First-principles data

Task: estimate the rev-vdW-DF2 result for the band of the symmetric C-H stretch of CH3 bonded to Al (the lower in wavenumber of 2 such; one mode per cell) at the reacting site before the step AlMe2* → AlMe* + Me* (earlier: AlMe3 monomer dissociates at its bond to Me) on bare a-InGaZnO₄ (1.2 nm² cell) (remark: one small patch, and a learned potential made the glass).
Answer: mean length of the stretching bonds 1.109 Å

Q: What does DFT-r2SCAN give for an O vacancy (charge +2) in a-InGaO (In:Ga = 1:2) (remark: not checked against measurements; a learned potential made the glass; without the cell's charged background, about 0.2 eV higher per unit of positive charge; with the core hole its sign may differ; some sites include a lasting rearrangement of the glass)?
A: The initial-state O 1s binding-energy shift (averaged over the O within 4 Å of the defect, relative to the same atoms without it, mean over 37 sites) is 0.18 eV, the initial-state O 1s binding-energy shift (averaged over the O within 4 Å of the defect, relative to the same atoms without it, lowest of 37 sites) is -0.07 eV and the initial-state O 1s binding-energy shift (averaged over the O within 4 Å of the defect, relative to the same atoms without it, highest of 37 sites) is 0.47 eV.

Q: What does PBEsol + Landauer transport give for Co substituting for Ru at the Σ5 (210)[001] symmetric tilt grain boundary in CsCl-type RuAl (0.84 solute atoms per nm²) (remark: the same calculation in r2SCAN missed its lab check on pure metals' clean boundaries; what a magnetic solute adds depends strongly on the functional; may not be converged)?
A: The specific resistance added to the clean boundary's is 0.13 fΩ m², the specific resistance is 1.83 fΩ m², the mean electron reflection probability is 71.0 % and the Landauer conductance per area is 0.3881 ×10¹⁵ S/m².

Q: What does r²SCAN molecular dynamics give for a recoiling Al atom in AlSb (F-43m) (bonded to 4 Sb, 144-atom cell at 0 K, kicked along [1 1 0.17], 28° from pointing at a bonded neighbour, on a line that passes 0.5 Å from the Al atom 4.3 Å ahead, one trajectory after a recoil of 15.7 eV)?
A: The potential energy over the perfect crystal's (at 3.19 fs) is 0.53 eV, the potential energy over the perfect crystal's (at 5.37 fs) is 1.63 eV, the potential energy over the perfect crystal's (at 7.65 fs) is 3.50 eV, the potential energy over the perfect crystal's (at 11.5 fs) is 7.14 eV, the potential energy over the perfect crystal's (at 16.16 fs) is 7.19 eV and the potential energy over the perfect crystal's (at 24.92 fs) is 3.03 eV.